r2SCAN+D3(BJ)+SOC run on HfNb2Sn (space group P21/m), (010) face, film 5.4 angstroms in thickness finished: work function φ = 3.88 eV